{"formula": "Ba2YHfO6", "sg": "Fm-3m", "case": "Hf-site Mo, 1 of 4 replaced", "xc": "DFT-PBEsol", "remark": "doubtful", "substitution energy [eV]": -0.23}
{"formula": "Ca3Cu2Ni2As4", "sg": "P-3m1", "case": "Ti substituting for Ca (next to 6 As and 6 Cu), 1 in 9", "xc": "r2SCAN+rVV10", "remark": "doubtful: it includes the strain energy of another functional's geometry", "substitution energy [eV]": 2.10}
{"formula": "Zn2SiO4-II", "case": "Zn-site Sn, 1 of 8 replaced", "xc": "DFT-PBEsol", "substitution energy [eV]": 1.72}
{"formula": "HfNb5C3N3", "sg": "P3m1", "case": "Hf-site Pb, 1 of 4 replaced", "xc": "PET-OMAD-S (machine-learned potential)", "substitution energy [eV]": 7.86}
{"formula": "Ti3Ir2NiAl3", "sg": "P-62m", "case": "Al-site Si, 1 of 9 replaced", "xc": "r2SCAN+SOC", "remark": "doubtful: it includes the strain energy of another functional's geometry", "substitution energy [eV]": -0.15}
{"formula": "La2Pt4PdGa3", "sg": "C222", "case": "Ga-site Pb (8-fold site), 1 of 9 replaced", "xc": "PET-OMAD-S (machine-learned potential)", "substitution energy [eV]": 0.64}
{"formula": "Ca2N", "sg": "R-3m", "case": "C substituting for N, 1 in 16", "xc": "DFT (LDA)", "substitution energy [eV]": 4.30}
{"formula": "ordered Sc3Ga0.25Al0.75", "sg": "P4/mmm", "case": "Sc-site Mn (site 3 of 5), 1 of 24 replaced", "xc": "PET-OMat-S (machine-learned potential)", "substitution energy [eV]": 0.52}
{"formula": "Ag5Cu3", "sg": "P4/mmm", "case": "Ag-site Au (site 2 of 3), 1 of 20 replaced", "xc": "DFT-r2SCAN", "substitution energy [eV]": -0.35}
{"formula": "4H-ZnS", "case": "Zn-site Ru (site 2 of 2), 1 of 16 replaced", "xc": "DFT-PBEsol", "substitution energy [eV]": 3.47}
{"formula": "Sc8As3PSe4", "sg": "R-3m", "case": "S substituting for Se (site 1 of 2), 1 in 8", "xc": "DFT-r2SCAN", "substitution energy [eV]": -0.33}
{"formula": "Sr3Bi2Se6", "sg": "R-3m", "case": "Sn substituting for Bi, 1 in 6", "xc": "SCAN+rVV10", "remark": "doubtful: it includes the strain energy of another functional's geometry", "substitution energy [eV]": 0.35}
{"formula": "Pt2Si", "sg": "I4/mmm", "case": "Pt-site Sn, 1 of 16 replaced", "xc": "r2SCAN+rVV10", "remark": "doubtful", "substitution energy [eV]": 3.23}
{"formula": "Sc3C2", "sg": "R-3c", "case": "Sc-site Lu, 1 of 18 replaced", "xc": "DFT-r2SCAN", "substitution energy [eV]": 0.24}
{"formula": "AgCu6", "sg": "I4/mmm", "case": "Zn substituting for Ag, 1 in 5", "xc": "SevenNet-0 (machine-learned potential)", "substitution energy [eV]": -0.61}
{"formula": "MgCd2ZnTe4", "sg": "Pmm2", "case": "Mg-site Na, 1 of 4 replaced", "xc": "r2SCAN+rVV10", "substitution energy [eV]": 1.39}
{"formula": "Ti3Ni4", "sg": "R-3", "case": "Ti-site La, 1 of 12 replaced", "xc": "r2SCAN+rVV10", "remark": "doubtful: it includes the strain energy of another functional's geometry", "substitution energy [eV]": 1.44}
{"formula": "HfPtSi", "sg": "Pnma", "case": "Si-site As, 1 of 8 replaced", "xc": "DFT-PBEsol", "substitution energy [eV]": 0.86}
{"formula": "LiZn2GaS4", "sg": "I-42m", "case": "Zn-site Al, 1 of 8 replaced", "xc": "DFT-HSE06", "remark": "doubtful: it includes the strain energy of another functional's geometry", "substitution energy [eV]": 1.54}
{"formula": "PbRu2ZrO6", "sg": "R3", "case": "Ga substituting for Pb, 1 in 4", "xc": "DFT-r2SCAN", "substitution energy [eV]": -1.03}
{"formula": "bcc V", "case": "substitutional Pb impurity, 1 of 54 replaced", "xc": "SOGGA", "remark": "doubtful: it includes the strain energy of another functional's geometry", "substitution energy [eV]": 0.43}
{"formula": "Zr6BiSb", "sg": "Pm-3", "case": "Bi-site Cd, 1 of 4 replaced", "xc": "r2SCAN+SOC", "substitution energy [eV]": 0.59}
{"formula": "alpha-PbO2-type SnO2", "sg": "Pbcn", "case": "Sn-site Lu, 1 of 8 replaced", "xc": "optPBE-vdW", "remark": "doubtful: it includes the strain energy of another functional's geometry", "substitution energy [eV]": -3.09}
{"formula": "Zr3TaSi2", "sg": "Fmm2", "case": "Ta-site Nb, 1 of 6 replaced", "xc": "DFT-PBEsol", "substitution energy [eV]": -0.08}
{"formula": "CsCl-type CoAl", "case": "Co-site Ru, 1 of 16 replaced", "xc": "DFT-r2SCAN", "substitution energy [eV]": -0.56}
{"formula": "MnFeBr4", "sg": "R-3m", "case": "Br-site S (next to 3 Mn), 1 of 16 replaced", "xc": "r2SCAN+rVV10", "remark": "doubtful: the cells may be in different spin or electronic states, so their differences needn't come from the stated change", "substitution energy [eV]": 1.22}
{"formula": "TaP", "sg": "I41md", "case": "Te substituting for P, 1 in 18", "xc": "PET-OMAD-S (machine-learned potential)", "substitution energy [eV]": 2.79}
{"formula": "Co2PtTe4", "sg": "I4_1/amd", "case": "Te-site P, 1 of 16 replaced", "xc": "DFT-PBEsol", "substitution energy [eV]": 0.23}
{"formula": "RuNi7", "sg": "Fm-3m", "case": "Ru-site Cu, 1 of 4 replaced", "xc": "MACE-MPA-0 (machine-learned potential)", "substitution energy [eV]": -0.69}
{"formula": "Y2SnN", "sg": "P63/mmc", "case": "O substituting for N, 1 in 8", "xc": "DFT-r2SCAN", "substitution energy [eV]": -2.18}
{"formula": "Nb6C3N", "sg": "R3", "case": "C-site Ge (site 1 of 3), 1 of 12 replaced", "xc": "MS-B86bl", "remark": "doubtful: it includes the strain energy of another functional's geometry", "substitution energy [eV]": 3.32}
{"formula": "Ti2V2GeSi", "sg": "P4mm", "case": "vanadium-site Mo, 1 of 8 replaced", "xc": "DFT-HSE06", "remark": "doubtful: it includes the strain energy of another functional's geometry", "substitution energy [eV]": 0.32}